Simulation summary

1. Cu4BeZnGe2Se6Te2 (Pm): PET-OMat-S (machine-learned potential) volume per atom 23.0 Å³/atom
2. monoclinic ordered TiReS3.5Te0.5 (No. 6): HSE06+D3(BJ) volume per atom 17.6 Å³/atom
3. monoclinic HfS6SnTa (No. 8): rev-vdW-DF2 volume per atom 21.7 Å³/atom
4. hexagonal OSc2Ti (No. 194), biaxial ε∥ = +1%, (0001) plane: r²SCAN volume per atom 16.3 Å³/atom